Within GGA-PBEsol, orthorhombic CuAg6Au5(001) surface (space group Immm) (6.0-Å-thick slab) is found to have a WF of 4.75 eV.
Within HISS, tetragonal Co2HfSc(110) surface (space group P4/mmm) (6.6-Å-thick slab) (remark: doubtful: it includes the strain energy of another functional's geometry) is found to have a surface formation energy of 2.04 J m⁻².